DFT results

Within ωB97M-V//r²SCAN+rVV10, HfCl4 adsorbed on a full inhibitor layer of dichlorodimethylsilane (bound by SiMe2Cl2 + H* → SiC2H6Cl* + HCl; 2.8 per nm²), less one molecule per cell, on amorphous SiO2 with 4.1 OH/nm² (slab cell with a surface area of 1.45 nm²) (remark: not checked against measurements; one patch of a glass that a learned potential made; the slab has a lower form) is found to have an E_ads of the molecule (negative = bound) of -1.01 eV. Chlorotrimethylsilane adsorbed on amorphous Si3N4 surface with 4.3 NH2 nm⁻² and 4.3 NH nm⁻² (slab cell with a surface area of 1.16 nm²) was studied in HSE06-D3(BJ)//r²SCAN+rVV10 (remark: not checked against measurements; one patch of a glass that a learned potential made; the slab has a lower form), where its E_ads of the molecule (negative = bound) equals -0.66 eV. W(CO)6 adsorbed on bare W(110) (1.13 nm² cell) was studied in RPBE//r²SCAN+rVV10 (remark: not checked against measurements; the adsorbed molecule has a nearly broken bond), where its E_ads of the molecule (negative = bound) equals -2.22 eV. Bis(ethylcyclopentadienyl)ruthenium adsorbed on a full inhibitor layer of iodoethane (bound by EtI → C2H5* + I*; 2.7 per nm²) on clean Cu(111) surface (slab cell with a surface area of 1.48 nm²) was studied in optB88-vdW//r²SCAN+rVV10 (remark: not checked against measurements), where its E_ads of the molecule (negative = bound) equals -0.88 eV. Aniline adsorbed on Ru(0001)-(2×2)-O (0.25 ML, hcp sites) (slab cell with a surface area of 1.01 nm²) was studied in RPBE//r²SCAN+rVV10 (remark: not checked against measurements), where its E_ads of the molecule (negative = bound) equals -0.30 eV. Within optB88-vdW//r²SCAN+rVV10, methoxo(methyl)bis(methylcyclopentadienyl)hafnium adsorbed on clean Mo(110) surface (slab cell with a surface area of 1.12 nm²) (remark: not checked against measurements; crowded by its periodic images; the adsorbed molecule has a nearly broken bond) is found to have an E_ads of the molecule (negative = bound) of -2.35 eV. Tricarbonyl(trimethylenemethane)ruthenium adsorbed on a full inhibitor layer of butanal (bound by butanal → C4H7O* + ½ H2; 5.6 per nm²), less one molecule per cell, on pristine TiN(100) (slab cell with a surface area of 1.78 nm²) was studied in r²SCAN+rVV10 (remark: not checked against measurements), where its E_ads of the molecule (negative = bound) equals -0.58 eV. Bis(ethylcyclopentadienyl)ruthenium adsorbed on a full inhibitor layer of butylphosphonic acid (bound by BuPO3H2 + OH* → PC4H10O3* + H2O; 5.4 per nm²) on amorphous Al2O3 with 7.2 OH/nm² (slab cell with a surface area of 1.11 nm²) was studied in HSE06-D3(BJ)//r²SCAN+rVV10 (remark: not checked against measurements; one patch of a glass that a learned potential made; the reference layer relaxed to a lower form; the slab has a lower form), where its E_ads of the molecule (negative = bound) equals -0.74 eV. Within r²SCAN+rVV10, bis(cyclopentadienyl)ruthenium adsorbed on clean Pt(111) surface (slab cell with a surface area of 1.07 nm²) (remark: crowded by its periodic images; its electronic state is in doubt; the adsorbed molecule has a nearly broken bond) is found to have an E_ads of the molecule (negative = bound) of -2.29 eV. Within HSE06-D3(BJ)//r²SCAN+rVV10, butanethiol adsorbed on AlN(0001) fully covered by NH2 and NH3 in a 3:1 ratio, one per top Al site (slab cell with a surface area of 1.00 nm²) (remark: not checked against measurements; the polar slab has an unscreened field) is found to have an E_ads of the molecule (negative = bound) of -0.57 eV. Within rev-vdW-DF2//r²SCAN+rVV10, tetrakis(dimethylamido)hafnium adsorbed on a full inhibitor layer of acetylacetone (enol) (bound by Hacac + OH* → C5H7O2* + H2O; 2.0 per nm²), less one molecule per cell, on amorphous TiO2 with 4.1 OH/nm² (slab cell with a surface area of 1.46 nm²) (remark: not checked against measurements; one patch of a glass that a learned potential made) is found to have an E_ads of the molecule (negative = bound) of -1.48 eV. Bis(ethylcyclopentadienyl)ruthenium adsorbed on a full inhibitor layer of acetylacetone (enol) (bound by Hacac + OH* → C5H7O2* + H2O; 3.1 per nm²), less one molecule per cell, on amorphous Ta2O5 with 4.7 OH/nm² (slab cell with a surface area of 1.27 nm²) was studied in HSE06-D3(BJ)//r²SCAN+rVV10 (remark: not checked against measurements; one patch of a glass that a learned potential made; the slab has a lower form), where its E_ads of the molecule (negative = bound) equals -1.20 eV.